{"formula": "C15H12ClNO5", "sg": "P-1", "xc": "r2SCAN+rVV10", "hole effective mass at 6° from [11−1] [m_e]": 6.6, "valence-band hole effective mass at an angle of 24° to a [m_e]": 9.1}
{"formula": "NiP2O7", "sg": "P-1", "xc": "r2SCAN+U", "hole effective mass at 17° from [011] [m_e]": 3.0, "hole effective mass at 8° from [1−11] [m_e]": 6.2, "hole effective mass at 12° from [110] [m_e]": 22}
{"formula": "Na3Sb3O6(AsO4)2", "sg": "P2_1/c", "xc": "r2SCAN", "hole effective mass along b [m_e]": 1.6, "hole effective mass along c [m_e]": 2.7}
{"formula": "Cs2NiIrO6", "sg": "P-3m1", "xc": "r2SCAN+U", "mh (∥ ab) [m_e]": 6.9, "hole effective mass along c [m_e]": 6.8}
{"formula": "LiVCl4", "sg": "P-1", "xc": "r2SCAN+U+rVV10", "valence-band hole effective mass at an angle of 8° to a [m_e]": 2.3, "mh* (14° from c) [m_e]": 4.6, "effective hole mass at 12 degrees from the direction perpendicular to the a–c plane [m_e]": 22}
{"formula": "TaVF6", "sg": "R-3m", "xc": "r2SCAN+U", "mh (∥ ab) [m_e]": 9.4}
{"formula": "K2VW3O12", "sg": "C2/m", "xc": "r2SCAN+U", "hole effective mass at 11° from [10−1] [m_e]": 9.1}
{"formula": "Ca3CoScO6", "sg": "R-3c", "xc": "r2SCAN+U", "mh (∥ ab) [m_e]": 3.1, "hole effective mass along c [m_e]": 2.8}
{"formula": "ordered Cs0.8K0.2Br", "sg": "I4/mmm", "xc": "r2SCAN+rVV10", "mh (∥ ab) [m_e]": 12, "hole effective mass along c [m_e]": 4.8}
{"formula": "DyErSe2Br2", "sg": "Pmm2", "xc": "r2SCAN+rVV10", "effective hole mass parallel to a [m_e]": 0.42, "hole effective mass along b [m_e]": 0.67}
{"formula": "BaHfSe3", "sg": "C2/c", "xc": "r2SCAN+rVV10", "hole effective mass along b [m_e]": 0.33, "valence-band hole effective mass at an angle of 11° to a [m_e]": 0.63, "hole effective mass mh* at 11° from the (001) normal [m_e]": 1.6}
{"formula": "Hg3HfS2Cl6", "sg": "P2_1/c", "xc": "r2SCAN+rVV10", "valence-band hole effective mass at an angle of 4° to a [m_e]": 1.7, "hole effective mass along b [m_e]": 4.6, "hole effective mass mh* at 4° from the (001) normal [m_e]": 8.4}